Calculated properties

The reaction H2O(g) + C2H5* → OH* + C2H6(g) (exchange with a surface group; the molecule's H atom bonds to the surface group's C atom, and the rest of the molecule stays on the surface) at a surface Ga atom on otherwise adsorbate-free GaN(11-20) surface (H on an adjacent N, 1.14 nm² surface cell) was studied in r2SCAN+rVV10 (remark: not checked against measurements; the path ends above the lowest product, and the step's own rise may be far lower), where its overall reaction barrier, maximum energy rise from any state to a subsequent state, including product desorption equals 1.35 eV.
Within BEEF-vdW on rescaled rev-vdW-DF2 geometries, near-surface diffusion of O away from the bulk in Si/Ti-terminated Ti5Si3(0001) (O overlayer of areal density 4.2 nm⁻² (2 atoms per cell), most weakly held atom rising from its optimal site 2.15 to 4.3 Å beneath the surface to its optimal site no more than 2.15 Å beneath it, remainder left adsorbed) (remark: not checked against measurements; run without spin, though it may be magnetic) is found to have a zero-point-exclusive overall barrier height of 2.90 eV.
The etch step *PdF + *F → PdF2(g) (the Pd is an adatom, and takes F from the terrace) on (111) surface of palladium carrying 1.0 F per nm² on the terrace (surface area of 1.05 nm² per cell) was studied in rev-vdW-DF2//r2SCAN+rVV10 (remark: not checked against measurements; its electronic state is in doubt; the open-shell product is less sure; the saddle may be that of another motion), where its overall activation energy with desorption included, taken as the largest climb from any state to a later one equals 3.06 eV.
Within RPBE on rescaled rev-vdW-DF2 geometries, near-surface diffusion of B away from the bulk in Al/Ru-terminated RuAl(110) (1.3 boron atoms per square nanometer, reaching the best surface site from the best buried site no deeper than 2.15 Å) (remark: not checked against measurements) is found to have a zero-point-exclusive overall barrier height of 0.31 eV.
Within HSE06-D3(BJ)//r2SCAN+rVV10 with a CCSD(T) cluster correction, the reaction O-AlEt2* + H2 → O-AlHEt* + C2H6 (co-reactant's ligand exchange; following O-H* + AlEt3 → O-AlEt2* + C2H6; the grafted Al is bonded to one O and one OH of the surface) on hydroxylated α-cristobalite SiO2(101) (single silanols, 4.9 OH/nm²) (in-plane supercell area of 1.63 nm²) (remark: r2SCAN+rVV10 missed its lab check on barriers; includes a rearrangement after desorption) is found to have an effective barrier with desorption included (largest climb from any state to a later one along the reaction path) of 1.84 eV.
Within HSE06-D3(BJ)//r2SCAN+rVV10, the ligand transfer F* + Al(CH3)3 → CH3* + AlF(CH3)2, which hands CH3 to a top Hf atom (originally bonded to 6 F) on amorphous form of HfOF2 (surface area of 1.39 nm² per cell) (remark: r2SCAN+rVV10 missed its lab check on barriers; a higher saddle may lie on the way; a more strongly bound state lies off this path; one site of one small amorphous model; the barrier may be largely the molecule's release from another site) is found to have an overall activation energy with desorption included, taken as the largest climb from any state to a later one of 1.97 eV.
The reaction O-H* + Ga(acac)3 → O-Ga(acac)2* + Hacac (first ligand exchange) on OH-terminated β-Ga2O3(010) with 5.8 terminal OH/nm² plus 5.8 bridging OH/nm² (A = 1.37 nm² per surface cell) was studied in HSE06-D3(BJ)//r2SCAN+rVV10 (remark: r2SCAN+rVV10 missed its lab check on barriers; the path ends above the lowest product, and the step's own rise may be far lower), where its overall reaction barrier, maximum energy rise from any state to a subsequent state, including product desorption equals 1.27 eV.
Within r2SCAN+rVV10 on rescaled rev-vdW-DF2 geometries, outward diffusion of S at the stepped Ir(211) surface (1.4 S atoms/nm², from its most stable site up to 2.15 Å deep to that on the surface) (remark: not checked against measurements; a host atom moved far off its site; the saddle leads to a state with a displaced host atom) is found to have a zero-point-exclusive overall barrier height of 0.22 eV.
Within rev-vdW-DF2, N migration (outward) at NiAl(100) (Al termination) (subsurface (up to 2.15 Å deep) → surface, most stable site of each, for the weakest-bound N at 4.5 atoms/nm² (3/cell), others still adsorbed) (remark: not checked against measurements) is found to have a zero-point-exclusive overall barrier height of 0.02 eV, a shift in activation energy due to zero-point vibrations of -0.02 eV and a pre-exponential factor k0 of the rate coefficient at 300 °C of 7.2e+12 s⁻¹.
Within r2SCAN+rVV10, the reaction O-H* + ZrCp(NMe2)3 → O-Zr(C5H5)(NMe2)2* + HNMe2 (first ligand exchange) on hydroxylated wurtzite ZnO(0001) with 5.6×10¹⁴ cm⁻² bridging OH groups (A = 1.08 nm² per surface cell) (remark: this method missed its lab check on barriers; other bonds change too; the path ends above the lowest product, and the step's own rise may be far lower; the polar slab has an unscreened field) is found to have an overall reaction barrier, maximum energy rise from any state to a subsequent state, including product desorption of 0.45 eV.
The ligand transfer F* + In(CH3)3 → CH3* + InF(CH3)2, which hands CH3 to a top Zr atom (originally bonded to 5 F and 3 O) on fluorinated monoclinic ZrO2(-111), with 18.0 F per nm² (1.33 nm² cell) was studied in HSE06-D3(BJ)//r2SCAN+rVV10 (remark: r2SCAN+rVV10 missed its lab check on barriers; a lower path may exist; a more strongly bound state lies off this path; the starting site has a lower form; the surface is metastable, as it has a lower form), where its overall activation energy with desorption included, taken as the largest climb from any state to a later one equals 1.65 eV.
Within rev-vdW-DF2, outward N diffusion at the mixed Si/Ti-terminated (131) surface of C54-TiSi2 (axes a < b < c, the most weakly bound atom of an adsorbed layer of 5.4 N atoms/nm² (4 per cell), with the others left on the surface, from its most stable site 2.15 to 4.3 Å deep to that up to 2.15 Å deep) (remark: not checked against measurements) is found to have a zero-point-exclusive overall barrier height of 1.27 eV, a shift in activation energy due to zero-point vibrations of -0.03 eV and a pre-exponential factor k0 of the rate coefficient at 300 °C of 8.6e+12 s⁻¹.